Calculated properties

r2SCAN+rVV10 + transition-state theory with a kT/h prefactor gives a Si dangling bond (backed by two O and one Si) near the interface of SiO2 on Si(001) (model 2) (0.9 Å into the amorphous SiO2 from interface 1, total charge 0, reaction: Si-H + H2O → Si-OH + H2) (remark: one path at one site in one model; the products have a lower arrangement; not checked against measurements) a log10 kr (s⁻¹, ZPE-corrected, T = 125 °C) of -4.5 and a log10 kr (s⁻¹, ZPE-corrected, T = 400 °C) of 2.9.
HISS + transition-state theory with a kT/h prefactor predicts that a Si dangling bond (backed by two Si and one Ge, a model of the Pb1 centre) near the interface of SiO₂ on pseudomorphic Si₀.₇₅Ge₀.₂₅(001) with the in-plane lattice constant of Si (1.0 Å into the Si0.75Ge0.25 from interface 1, total charge 0, reaction: Si-H + HF → Si-F + H2) (remark: one path at one site in one model; the products have a lower arrangement; not checked against measurements) has a log10 kr (s⁻¹, ZPE-corrected, T = 125 °C) of -8.3 and a log10 kr (s⁻¹, ZPE-corrected, T = 400 °C) of 0.6.
HISS + transition-state theory with a kT/h prefactor gives a Si dangling bond (backed by three C) near the interface of SiO2 on the polar faces of 4H-SiC (model 3) (0.6 Å into the 4H-SiC from interface 1, the Si face, (0001), of 4H-SiC against SiO2, total charge +1, reaction: Si-H → bare Si + H in a nearby bond) (remark: one path at one site in one model; the bonds that change differ from those named; the same calculation in HSE06 missed its lab check) a log10 kr (s⁻¹, ZPE-corrected, T = 125 °C) of 1.9 and a log10 kr (s⁻¹, ZPE-corrected, T = 400 °C) of 6.6.